With PBE0, we obtain for cubic SrTiO3 (Pm-3m, no. 221) (ε_biax = +1.5% in the (111) plane, all other strains zero) a calculated smallest valence-to-conduction band gap at the same k-point of 4.284 eV. When unstrained SrTiO3 (cubic perovskite, Pm-3m) is measured, the smallest direct gap is 3.75 eV. With rev-vdW-DF2, we obtain for Janus SnSSe (P3m1) a calculated smallest valence-to-conduction band gap at the same k-point of 0.694 eV.